When Li at an interstitial site next to a N-on-O substitution in monoclinic HfO2 (O site (4 × Hf, 2.14–2.25 Å), q = 0) is calculated with r²SCAN (remark: such values missed their lab check), the O 1s binding energy shift relative to defect-free bulk in the initial-state approximation (single atom 2.2 Å from the defect centre) is 0.16 eV, the O 1s binding energy shift relative to defect-free bulk in the initial-state approximation (single atom 2.3 Å from the defect centre) is 0.01 eV, the initial-state chemical shift of the oxygen 1s binding energy with respect to the defect-free host, averaged over 2 atoms 2.6 Å from the defect centre (3rd of 3 environments at that distance in descending order of value) is -0.06 eV, the O 1s BE shift vs. defect-free bulk in the initial-state approximation (single atom 2.6 Å from the defect centre, 2nd highest in value of 3 environments at this distance) is 0.07 eV, the initial-state O 1s core-level binding-energy shift relative to the perfect crystal (single atom 2.6 Å from the defect center, highest value among 3 inequivalent sites at that distance) is 0.14 eV and the O 1s binding energy shift relative to defect-free bulk in the initial-state approximation (single atom 3.3 Å from the defect centre) is 0.10 eV.

When a La-on-Al substitution next to a Ge-on-Al substitution in α-Al2O3 (R-3c) (charge +1, atom: O with 2 Al at 1.85 to 1.90 Å, 1 Ge at 1.93 Å and 1 La at 2.53 Å, 1.9 Å from the defect) is calculated with HSE06 ΔSCF on r2SCAN geometries (remark: such values missed their lab check), the O 1s BE shift vs. pristine crystal is 0.25 eV.

We ran HSE on interstitial H atom in the vicinity of the a-Al2O3/a-Si3N4 interface (within amorphous Al2O3, 4.6 Å off interface 1, attached to 1 O in charge state q = +1, to 1 Al in charge state q = -1) (remark: one site in one model; the H stays a proton, with its electrons on the stack's own atoms) and found that its net spin moment, q = 0 is 1 μ_B, its nearest-neighbour distance of the H atom (H–O), q = 0 is 0.984 Å, its atomic charge of H in the intrinsic atomic orbital basis, charge state 0 is 0.35 e and its largest atomic Hirshfeld spin population, on Al, charge state 0 is 0.44 μ_B.

We ran HSE on a Zn vacancy with added 2 H near the interface of amorphous Al2O3 on ZnO(11-20) (at a depth of 2.3 Å in the ZnO from interface 1) (remark: one site in one model; this method missed its lab check) and found that its ε(+2/0) − E_VBM, ZnO is 0.86 eV.

We ran optB88-vdW//rev-vdW-DF2 on adsorbed SiF4 on the silicon-terminated (210) surface of HfSi (indexed with b < c < a) (remark: the same calculation in rev-vdW-DF2 missed its lab check) and found that its adsorbate binding energy (negative = attractive) is -0.45 eV and its ΔE_form with HF, SiH4 and H2 gases as the energy reference is -5.81 eV.

When the breaking of the Sn-O bond in a cluster model of SnO2, Sn(OH)3-OSn(OH)3, by HF with H3O⁺ participation in the aqueous phase (3 extra explicit H2O, [preassociated etchant] = 1 M, via initial coordination of the entering group to the metal) is calculated with ωB97M-V/SMD//B3LYP-D4 (remark: this method missed its lab check; includes the metal's uptake of water; the metal may hold too few waters; forms with a further bridge, which can be much lower, were left out), the free energy of the pre-reaction complex with respect to the isolated reactants at 25 °C is -118.1 kJ mol⁻¹, the ΔG‡(TS1) relative to separated reactants (Sn–F formation + 2 H transfers, 25 °C) is -81.9 kJ mol⁻¹ and the product-complex free energy at 25 °C, referenced to the free reactants is -133.1 kJ mol⁻¹.

When one HCl molecule in hydrogenated amorphous silicon carbide (SiC:H) with 42% H (modelled as Si40C44H60) (at one cell's bottleneck, in a ring of 9 Si and 9 C atoms, centred 1.63 Å from the nearest atom of the undisturbed glass, closest contact H to H 1.46 Å) is calculated with rev-vdW-DF2 on r2SCAN+rVV10 geometries (remark: not checked against measurements; the glass is a bond-switching model; for the intact gas, which may also react with the glass), the permeation energy barrier ΔE_perm (top of the easiest pathway through the glass, with the free gas as zero) is 2.14 eV and the energy barrier for diffusion along the easiest path through the glass (highest point minus lowest-energy site) is 2.67 eV.

We ran ωB97X-D3(BJ) on the transition state of the gas-phase reaction Hf(MeCp)2(CH3)2 + SiH3OSiOSiH3 → Hf(Si(CH3)(OSiH3)2)(MeCp)2(CH3) (singlet path; second reactant: a molecular model of a twofold Si, which is a silylene; surface modeled: silica) and found that its imaginary frequency ν‡ (absolute value) is 43 cm-1 and its Hirshfeld charge of the first reactant fragment is 0.08 e.